Calculated properties

DFT (PBEsol) predicts that ScBi₂FeO₆ in No. 146 ((0001)-plane biaxial strain: +2.25%, cell clamped out of plane) (remark: not the ground state) has a mean nearest-neighbour (NN) spacing of 2.063 angstrom, a min. O–1NN distance of 1.966 angstrom and a longest O bond length in the first coordination shell of 2.598 angstrom.

PBE+D3(BJ) gives ZrSnSe₄ in No. 164 (at the lattice parameters of VSnSe₄) a mean nearest-neighbour (NN) spacing of 2.664 angstrom and a mean bond length between the Zr site and its 6 nearest neighbours of 2.660 angstrom.

rev-vdW-DF2 predicts that ordered Sn₀.₅Ge₀.₅Te₂ in No. 36 ((010)-plane biaxial strain: +1.5%, cell clamped out of plane) has a mean nearest-neighbour (NN) spacing of 2.818 angstrom, a min. Sn–1NN distance of 2.924 angstrom and a longest Sn bond length in the first coordination shell of 3.101 angstrom.

DFT (PBEsol) gives a two-dimensional crystal of ordered WS₁.₅Se₀.₅ a mean nearest-neighbour (NN) spacing of 2.418 angstrom, a thickness between the outermost atoms of 3.291 angstrom, a lattice parameter a of 3.177 angstrom, a b lattice parameter of 5.497 angstrom and a mean bond length between the W site and its 6 nearest neighbours of 2.431 angstrom.

DFT (PBEsol) gives LiHgC₁₂ in No. 191 (at the lattice parameters of LiZnC₁₂) a mean nearest-neighbour (NN) spacing of 1.648 angstrom.

DFT (PBE) gives AuBi in No. 156 (at the lattice parameters of AuIn) a mean nearest-neighbour (NN) spacing of 2.881 angstrom and a mean first-shell distance ⟨R⟩ for the Bi site of 3.081 angstrom.

DFT-LDA predicts that Fe5Ni3 in Cmmm (+2.4% biaxial strain in the (100) plane, other dimensions held) (remark: doubtful) has a mean nearest-neighbour (NN) spacing of 2.394 angstrom, a min. Fe–1NN distance of 2.382 angstrom and a longest Fe bond length in the first coordination shell of 2.495 angstrom.

DFT (PBEsol) gives ScGa3N4 in Pm-3m (+1.5% biaxial strain in the (110) plane, other dimensions held) a mean nearest-neighbour (NN) spacing of 2.170 angstrom, a min. Sc–1NN distance of 2.170 angstrom and a longest Sc bond length in the first coordination shell of 2.186 angstrom.

DFT (PBEsol) predicts that a two-dimensional crystal of CrOCl has a mean nearest-neighbour (NN) spacing of 2.079 angstrom, a thickness between the outermost atoms of 5.042 angstrom, a lattice parameter a of 3.160 angstrom, a b lattice parameter of 3.833 angstrom and a mean bond length between the Cr site and its 2 nearest neighbours of 1.965 angstrom.

PBE+D3(BJ) gives Sb2S in P4/nmm (on the lattice of Sb2Se) a mean nearest-neighbour (NN) spacing of 2.863 angstrom and a mean bond length between the S site and its 4 nearest neighbours of 2.766 angstrom.

DFT (PBE) gives Hf₃NbC₄ in No. 221 (at the lattice parameters of Ta₃NbC₄) a mean nearest-neighbour (NN) spacing of 2.239 angstrom and a mean bond length between the Hf site and its 6 nearest neighbours of 2.239 angstrom.

DFT (PBEsol) predicts that SrHg in No. 221 (remark: doubtful) has a mean nearest-neighbour (NN) spacing of 3.408 angstrom and a mean bond length between the Hg site and its 8 nearest neighbours of 3.408 angstrom.

DFT-LDA predicts that FeB-type TiSi in No. 62 ([100] axis strained by -3%, remaining dimensions unchanged) has a mean nearest-neighbour (NN) spacing of 2.440 angstrom, a min. Ti–1NN distance of 2.511 angstrom and a longest Ti bond length in the first coordination shell of 2.681 angstrom.

rev-vdW-DF2 gives Sn₂Cd₂SeTe₃ in No. 6 (at the lattice parameters of Sn₂Ge₂SeTe₃) a mean nearest-neighbour (NN) spacing of 2.938 angstrom and a mean bond length between the Cd site and its 3 nearest neighbours of 3.010 angstrom.

DFT (PBE) gives ZrWN in No. 156 (at the lattice parameters of ZrWC) a mean nearest-neighbour (NN) spacing of 2.194 angstrom and a mean bond length between the N site and its 6 nearest neighbours of 2.214 angstrom.

DFT (PBEsol) predicts that CsSnI₂Br perovskite in No. 123 ([100] axis strained by +1.5%, remaining dimensions unchanged) has a mean nearest-neighbour (NN) spacing of 3.240 angstrom, a min. Br–1NN distance of 2.876 angstrom and a longest Br bond length in the first coordination shell of 2.876 angstrom.

DFT (PBEsol) predicts that LaLuO₃ in No. 156 (at the lattice parameters of LaGdO₃) has a mean nearest-neighbour (NN) spacing of 2.276 angstrom and a mean bond length between the Lu site and its 4 nearest neighbours of 2.195 angstrom.

DFT (PBE) gives Mg2NbO4 in Imma (on the lattice of Mg2TiO4) a mean nearest-neighbour (NN) spacing of 1.965 angstrom and a mean bond length between the Nb site and its 6 nearest neighbours of 2.067 angstrom.

DFT (PBE) gives In₂GaAlO₆ in No. 187 ([0001] axis strained by +3%, remaining dimensions unchanged) a mean nearest-neighbour (NN) spacing of 2.012 angstrom, a min. In–1NN distance of 2.223 angstrom and a longest In bond length in the first coordination shell of 2.224 angstrom.

DFT (PBE) gives Ca2ZnN2 in I4/mmm (+2.4% uniaxial strain along [110], other dimensions held) a mean nearest-neighbour (NN) spacing of 2.061 angstrom, a min. Ca–1NN distance of 2.390 angstrom and a longest Ca bond length in the first coordination shell of 2.612 angstrom.

DFT (PBEsol) predicts that SnGeSi₂O₈ in No. 47 ((001)-plane biaxial strain: +3%, cell clamped out of plane) has a mean nearest-neighbour (NN) spacing of 1.874 angstrom, a min. Si–1NN distance of 1.802 angstrom and a longest Si bond length in the first coordination shell of 1.943 angstrom.

DFT (PBEsol) predicts that ZrBeSi in No. 194 ((11-20)-plane biaxial strain: -3%, cell clamped out of plane) has a mean nearest-neighbour (NN) spacing of 2.296 angstrom, a min. Zr–1NN distance of 2.691 angstrom and a longest Zr bond length in the first coordination shell of 2.753 angstrom.

DFT (PBE) gives Zr₆GaSn in No. 187 (at the lattice parameters of Ti₆GaSn) a mean nearest-neighbour (NN) spacing of 2.857 angstrom and a mean bond length between the Zr site and its 12 nearest neighbours of 2.901 angstrom.

DFT (PBEsol) predicts that MgTe in P63mc (+3% uniaxial strain along [11-20], other dimensions held) has a mean nearest-neighbour (NN) spacing of 2.811 angstrom, a min. Mg–1NN distance of 2.810 angstrom and a longest Mg bond length in the first coordination shell of 2.826 angstrom.

DFT (PBE) gives MnSe in No. 194 (at the lattice parameters of MnTe) a mean nearest-neighbour (NN) spacing of 2.863 angstrom and a mean bond length between the Se site and its 6 nearest neighbours of 2.864 angstrom.

DFT (PBE) gives cubic LaAlO₃ in No. 221 ([110] axis strained by +3%, remaining dimensions unchanged) a mean nearest-neighbour (NN) spacing of 2.075 angstrom, a min. La–1NN distance of 2.695 angstrom and a longest La bond length in the first coordination shell of 2.775 angstrom.

PBE+D3(BJ) gives Mo3ReS8 in Pmm2 (+2% biaxial strain in the (010) plane, other dimensions held) a mean nearest-neighbour (NN) spacing of 2.401 angstrom, a min. Mo–1NN distance of 2.402 angstrom and a longest Mo bond length in the first coordination shell of 2.449 angstrom.

rVV10 predicts that SnCdSeTe in No. 6 (at the lattice parameters of SnGeSeTe) has a mean nearest-neighbour (NN) spacing of 2.871 angstrom and a mean bond length between the Cd site and its 3 nearest neighbours of 2.870 angstrom.

DFT (PBEsol) predicts that GaAlO₃ in No. 146 (at the lattice parameters of InAlO₃) has a mean nearest-neighbour (NN) spacing of 1.980 angstrom.

r2SCAN meta-GGA predicts that Rb2S3 in Cmc21 (on the lattice of K2S3) has a mean nearest-neighbour (NN) spacing of 2.533 angstrom and a mean first-shell distance ⟨R⟩ for the Rb site of 3.365 angstrom.

DFT (PBE) predicts that ordered Hf₀.₆Zr₀.₄N in No. 166 ((0001)-plane biaxial strain: +2%, cell clamped out of plane) has a mean nearest-neighbour (NN) spacing of 2.300 angstrom, a min. N–1NN distance of 2.284 angstrom and a longest N bond length in the first coordination shell of 2.354 angstrom.

DFT (PBE) predicts that ScGaO3 in Pnma (+1.5% uniaxial strain along [001], other dimensions held) has a mean nearest-neighbour (NN) spacing of 2.016 angstrom, a min. Ga–1NN distance of 1.976 angstrom and a longest Ga bond length in the first coordination shell of 2.072 angstrom.